First-principles data

We ran GFN1-xTB (tight binding) on AlB3N3P (Imm2) and found that its hole mass (harmonic mean over directions) is 1.111 m_e.
We ran rigid-ion Morse (force field) on BaSrZr2O6 (P4/mmm) (+2% biaxial strain in the (001) plane) and found that its energy relative to the unstrained cell is 14.55 meV/atom and its mean in-plane stress, positive in tension is 7.576 GPa.
We ran DFT (PBE) on FeCoF4 (Cmmm, No. 65) (-2.4% [010] uniaxial strain, lateral dimensions fixed) and found that its magnetic moment is 0.2 μB per atom.
We ran DFT (PBE) on CuTaO3 (Cmcm, No. 63) (remark: without LO-TO splitting) and found that its highest zone-center phonon is 808 cm⁻¹.